Calculated properties

At the r2SCAN level, Rh2PdSn (space group Fm-3m) shows a spin wave stiffness of 606 meV Å² and an exchange stiffness of 2.9 pJ/m. According to r2SCAN, Mg4P6N12Te (space group I-43m) (at 600 K) has a frequency below which heat is carried (50%) of 64 cm-1 and a frequency below which heat is carried (90%) of 254 cm-1. According to r2SCAN, 197Au Mössbauer spectroscopy of AgAuZn4 (space group No. 12) has a quadrupole splitting (Au) of 0.97 mm/s, a field gradient Vzz (Au) of 8.98 ×10²¹ V/m² and a field gradient's asymmetry (Au) of 0.30. According to r²SCAN+rVV10, AuNaSnTe2 (space group No. 13) has a quadrupole coupling size (Au) of 406 MHz and a highest NQR line (Au) of 224 MHz.